Computed values

We ran HSE06 on a Tc atom occupying an Al lattice site in aluminum nitride (charge -1, spin 5/2, about C3v symmetry, nucleus: Al with 4 N at 1.85 to 1.90 Å, 3.07 Å from the atom with the most spin, mean of 3 alike) and found that its quadrupole coupling eQVzz/h of ²⁷Al is -3.85 MHz, its field-gradient asymmetry η is 0.51, its net spin on the atom (in its Voronoi cell) is 0.022 electrons, its net s spin on the atom (in its PAW sphere) is 0.001 electrons, its net p spin on the atom (in its PAW sphere) is 0.003 electrons and its net d spin on the atom (in its PAW sphere) is 0.005 electrons.